Computed values

Task: estimate the HSE06 hybrid DFT result for a Si dangling bond (backed by two O and one Si) near the interface of SiO2 on Si(111) (1.4 Å into the amorphous SiO2 from interface 1, total charge +1, reaction: Si-H → bare Si + H in a nearby bond) (remark: one path at one site in one model; this method missed its lab check).
Answer: energy of the transition state relative to the neutral passivated site alone and a hole at the valence edge of Si 2.85 eV and energy of the final state relative to the neutral passivated site alone and a hole at the valence edge of Si 2.38 eV